DFT results

Formula & Symmetry & System & Theory & Remark & Result \\
\hline
B6 N5 P1 & Cm & -1% biaxial strain in the (010) plane & r2SCAN & - & atomic volume 6.7 Å3/atom \\
S5 Sb1 Ta1 & I4mm & - & MS2 & - & electronic density of states near the Fermi level (within about 0.2 eV) 0.426 states/eV per atom \\
Hf1 Se2 Te2 Zr1 & P3̄m1 & -1.5% biaxial strain in the (0001) plane & r²SCAN+D3(BJ) & - & out-of-plane strain normal to (0001) 0.701 % \\
Cd1 Mg1 O8 Si2 Zn2 & C2 & -1.5% biaxial strain in the (010) plane & PBEsol & doubtful & hole effective mass (harmonic mean over directions) 3.791 mₑ \\
bismuthinite (Bi2S3) & Pnma & +2.4% biaxial strain in the (001) plane & r²SCAN+D3(BJ) & - & longest S–X distance (X = first-shell neighbor) 3.057 Å; out-of-plane strain normal to (001) -1.524 % \\
Li1 Nb1 S3 & R3c & - & PBE & - & hole effective mass (harmonic mean over directions) 0.774 mₑ \\
Si4 Ta1 Ti1 Zr2 & Pm & +3% uniaxial strain along [100] & PET-OMat-S (machine-learned potential) & - & atomic volume 16.6 Å3/atom \\
Pt3 Sb2 Zn3 & Pmm2 & - & r2SCAN & doubtful: it includes the strain energy of another functional's geometry & E_f -0.19 eV/atom \\
Mo1 Te4 Zr1 & Pmn2₁ & - & rev-vdW-DF2 & - & atomic volume 27.8 Å3/atom \\
C3 Nb1 Ta1 Ti1 & P3̄m1 & P-3m1 order with 0% unlike pairs & WC & - & electronic density of states near the Fermi level (within about 0.4 eV) 0.307 states/eV per atom \\
delafossite CuRhO2 & R-3m & -1.6% uniaxial strain along [1-100] & r2SCAN & - & calculated minimum direct band gap 1.407 eV \\
Cd1 S2 Te2 Zn3 & Cmm2 & +0.5% uniaxial strain along [001] & Stillinger-Weber (force field) & - & atomic volume 25.4 Å3/atom \\
Ba2FeNbO6 & P4/mmm & -3% biaxial strain in the (001) plane & PBE & - & atomic volume 13.5 Å3/atom \\
Fe4 Ti1 Y1 & F4̄3m & - & PET-OMat-S (machine-learned potential) & - & E_f -0.12 eV/atom \\
chalcopyrite CuTlSe₂ & - & -2.25% biaxial strain in the (110) plane & PBE+D3(BJ) & - & strain energy 6.934 meV atom⁻¹; mean in-plane stress σ_∥ (positive = tensile) -1.976 GPa \\
Sb & P6/mmm & at 1 GPa & LDA (VWN) & - & electronic density of states near the Fermi level (within about 0.4 eV) 0.579 states/eV per atom \\